formula  space group  case  theory  computed smallest direct gap [eV]
In₂Al₂PAsSb₂  Fmm2, no. 42  under uniaxial strain of +2% in the [100] direction, other dimensions fixed  TASK  1.308
Al₅ScN₆  P3m1, no. 156  +3% biaxial strain parallel to (0001)  r2SCANh  4.272